| compound | symmetry | system | functional | remark | [010] migration barrier ΔE_mig without zero-point vibrational energy (ZPVE) [eV] | diffusion barrier along [010] with r2SCAN zero-point correction [eV] |
|---|---|---|---|---|---|---|
| Mo1 N1 | Pnma | O interstitial migration, in its equilibrium configuration O kicks out a host N atom and occupies its site | r2SCAN+rVV10 on rescaled r2SCAN geometries | not checked against measurements; the lowest interstitial has a host atom off its site, which may take a high barrier to reach; in the undisturbed crystal it would dissolve less, bind to vacancies much more strongly and perhaps move faster; the small cell strains the saddle, raising its energy; one hop wasn't confirmed by a DFT saddle, so a barrier may be higher; a lower path may have been missed; reaching this path from the most stable site may cost more | 2.61 | 2.62 |